{"formula": "hexagonal LaIr₃Pt₂", "sg": "P6/mmm", "xc": "r2SCAN", "density of states N(E) averaged over approximately EF ± 0.4 eV [states/eV per atom]": 0.767}